With r2SCAN+rVV10, we obtain for NaNbN2 [R-3m] a me* of 0.67 m_e.
With r2SCAN, we obtain for bismuth orthoborate [R-3c] a me* of 0.89 m_e.
Calculations on In2TeSe [R3m] with r2SCAN yield a me* of 0.14 m_e.
With r2SCAN, we obtain for Rb3TlF4 [Pm-3m] a me* of 0.74 m_e.
Calculations on Sr4GeS5 [P21/m] with r2SCAN+rVV10 yield a me* of 0.35 m_e.
Calculations on BaSnS2 [P21/c] with r2SCAN+rVV10 yield a me* of 0.71 m_e.
Calculations on FeGa3As4 [P-4m2] with r2SCAN+rVV10 yield a me* of 1.09 m_e.
With r2SCAN, we obtain for Pb2HgBr6 [C2/m] a me* of 2.31 m_e.
Calculations on Rb2AgAsCl6 [Fm-3m] with r2SCAN yield a me* of 0.35 m_e.
Calculations on Ba3N2H4 [R-3m] with r2SCAN+rVV10 yield a me* of 0.99 m_e.
Calculations on copper zinc germanium selenide [I-4] with r2SCAN+rVV10 yield a me* of 0.08 m_e.
Calculations on thallium(I) chloride [Cmcm] with HSE06 with spin-orbit coupling where it matters yield a me* of 0.36 m_e. Experimentally, TlCl (CsCl structure, Pm-3m) has an electron mass of 0.56 m_e (polaron mass, R point).
Calculations on LiSi6S [R-3m] with HSE06 with spin-orbit coupling where it matters yield a me* of 0.36 m_e.
With r2SCAN, we obtain for NaSrInO3 [C2/m] a me* of 0.33 m_e.
With r2SCAN+rVV10, we obtain for silver perrhenate [I41/a] a me* of 1.24 m_e.
Calculations on CuScTe2 [P3m1] with r2SCAN yield a me* of 0.72 m_e.
Calculations on Th2AsON [P3m1] with r2SCAN yield a me* of 0.91 m_e.
With r2SCAN, we obtain for LiZn2GaO4 [Pmn21] a me* of 0.31 m_e.
With r2SCAN+D4, we obtain for Ga6P5SCl [Pmn21] a me* of 0.73 m_e.
With r2SCAN, we obtain for LiCaSb [Pnma] a me* of 0.47 m_e.
With r2SCAN, we obtain for RbScO2 [R-3m] a me* of 0.64 m_e.
Calculations on HfSeS2 [Pm] with r2SCAN+D4 yield a me* of 0.28 m_e.
With r2SCAN+rVV10, we obtain for AgMgInI6 [R3] a me* of 2.00 m_e.
Calculations on NaCaSb [Pnma] with r2SCAN+rVV10 yield a me* of 0.70 m_e.